* MoSi2 in I4/mmm, Cu on Mo's site, rich limits set by the pure elements or spontaneous vacancies, ignoring other compounds: PBEsol on r²SCAN geometries (remark: not checked against measurements; may not be converged with the cell's size) defect formation energy of dissolved Cu, Mo-rich chemical potentials, bulk Cu reference 3.20 eV, defect formation energy of dissolved Cu, Si-rich chemical potentials, bulk Cu reference 1.40 eV
* low-density a-InGaZnO4 model with ρ = 4.75 g·cm⁻³, O atom (of a hydroxyl; neighbours Zn at 2.12 Å (which has 4 O), Zn at 2.13 Å (4 O), In at 2.21 Å (6 O); H at 0.996 Å; 1.0 Å from the defect) at interstitial H (charge +1; as a hydroxyl; nearest metals Zn at 2.5 Å, In at 2.6 Å, Zn at 2.6 Å, In at 2.8 Å and In at 3.0 Å): r²SCAN ΔSCF (remark: a learned potential made the glass; without the cell's charged background, about 0.2 eV higher per unit of positive charge) O 1s BE shift vs. mean O BE of the defect-free film 1.91 eV
* intermediate formed during Cl⁻-induced Hf–O scission of the HfO2 model cluster Hf(OH)3-OHf(OH)3 in water, 3 further explicit waters, etchant at 1 mol/L, a path on which the metal first binds the new group; at this point: with the bond whole and a new group other than water on the metal: ωB97M-V/SMD//B3LYP-D4 Hf–O(leaving group) Wiberg bond index 0.47, central Hf atomic charge (IAO) 1.61 e, IAO partial charge of the leaving oxygen atom -0.82 e, Wiberg bond index of the newly formed Hf–Cl bond 0.59
* the gas-phase reaction Bi(OiPr)3 → Bi(OH)(OiPr)2 + propene: transition-state theory on ωB97M-V//PBE0-D3(BJ) (remark: not checked against measurements) log10 of the HPL rate constant k∞ in s⁻¹ at 200 °C -13.5, log10 of the HPL rate constant k∞ in s⁻¹ at 300 °C -8.6, log10 of the HPL rate constant k∞ in s⁻¹ at 400 °C -5.2